We ran r2SCAN on BaRh2P2 (space group I4/mmm) and found that its S$_{11}$ + S$_{12}$ at 0 K is 5.21 1/TPa and its S$_{13}$ at 0 K is -2.36 1/TPa.